{"compound": "monoclinic TaNbTe4", "space_group": "No. 10", "method": "DFT-LDA", "magnetization M [μ_B/atom]": 0.00}
{"compound": "cubic Pt2Be", "space_group": "No. 225", "method": "r²SCAN", "magnetization M [μ_B/atom]": 0.00}
{"compound": "cubic LiGa3", "space_group": "No. 221", "method": "r²SCAN", "magnetization M [μ_B/atom]": 0.00}
{"compound": "orthorhombic Li2Tl2SiSe4", "space_group": "No. 72", "method": "r²SCAN+rVV10", "magnetization M [μ_B/atom]": 0.00}
{"compound": "Ba3Si4", "space_group": "Immm", "method": "r²SCAN+rVV10", "magnetization M [μ_B/atom]": 0.00}
{"compound": "MgHfH4", "space_group": "P4/mmm", "method": "rev-vdW-DF2", "magnetization M [μ_B/atom]": 0.00}
{"compound": "tetragonal BaPbTi2O6", "space_group": "No. 107", "method": "r²SCAN", "magnetization M [μ_B/atom]": 0.00}
{"compound": "cubic CaMo2Al20", "space_group": "No. 227", "method": "r²SCAN", "magnetization M [μ_B/atom]": 0.00}
{"compound": "orthorhombic KCuThTeS2", "space_group": "No. 63", "method": "r²SCAN", "magnetization M [μ_B/atom]": 0.00}
{"compound": "orthorhombic TlCl (thallous chloride)", "space_group": "No. 65", "method": "r²SCAN+rVV10", "magnetization M [μ_B/atom]": 0.00}
{"compound": "orthorhombic TlLa2CuSe4", "space_group": "No. 63", "method": "r²SCAN+rVV10", "magnetization M [μ_B/atom]": 0.00}
{"compound": "trigonal Zr8Ti2Sb7", "space_group": "No. 162", "method": "r²SCAN", "magnetization M [μ_B/atom]": 0.00}
{"compound": "trigonal Li2CaS2", "space_group": "No. 164", "method": "r²SCAN+rVV10", "magnetization M [μ_B/atom]": 0.00}
{"compound": "tetragonal AgIn3As2Se2", "space_group": "No. 115", "method": "r²SCAN+rVV10", "magnetization M [μ_B/atom]": 0.00}
{"compound": "tetragonal yttrium oxide chloride", "space_group": "No. 129", "method": "HSE", "magnetization M [μ_B/atom]": 0.00}
{"compound": "orthorhombic PdF4 (palladium(IV) fluoride)", "space_group": "No. 43", "method": "r²SCAN", "magnetization M [μ_B/atom]": 0.00}